Compound & Symmetry & System & Method & Remark & E$_{surf}$ [J/m²] \\
\hline
BiLi$_2$SbO$_6$ & P2/c & (12$\bar{1}$) facet & r2SCAN & may be polar & 1.20 \\
NbVO$_5$ (niobium vanadium oxide) & Pnma & (100) facet & r2SCAN & - & 0.47 \\
ZnSiSe & Pmn21 & (010) surface, another cut & r2SCAN & - & 0.44 \\
Ca$_3$Sc$_2$Hf$_5$N$_{10}$ (calcium scandium hafnium nitride) & C2/m & (100) facet & r2SCAN & - & 1.02 \\
ZnCdCu$_4$Ge$_2$O$_8$ & P2/c & (001) facet & r2SCAN & - & 0.67 \\
Lu2Zn6Th2O6S7 & Amm2 & (010) surface & r2SCAN & - & 0.87 \\
TiHf$_3$PoTe & P4mm & (001) facet & r2SCAN+D4 & - & 0.16 \\
InLi$_3$Se$_2$Cl$_2$ & P$\bar{4}$m2 & (101) facet & r2SCAN+rVV10 & - & 0.54 \\
AlGaZnGeP$_4$ & I$\bar{4}$ & (102) facet & r2SCAN+rVV10 & - & 1.08 \\
Nb-Tc-Os-Al compound NbTcOsAl & F$\bar{4}$3m & (111) facet & r2SCAN & - & 3.02 \\
Na$_4$TeO$_5$ & P$\bar{1}$ & (001) facet & r2SCAN & - & 0.76 \\
Na$_2$TiO$_3$ (sodium titanium oxide) & Cc & (110) facet & r2SCAN & perhaps lowered by a distortion & 0.67 \\
YScO$_3$ (yttrium scandium oxide) & Pnma & (112) facet & r2SCAN & - & 1.35 \\
Mg2BeB5 & R-3m & (0001) surface & r2SCAN & - & 0.99 \\
BaLa$_2$Te$_4$ (barium lanthanum telluride) & I$\bar{4}$2d & (211) facet & r2SCAN+rVV10 & - & 0.66 \\
La$_2$InGe$_2$ (lanthanum indium germanide) & P4/mbm & (100) facet & r2SCAN & - & 0.84 \\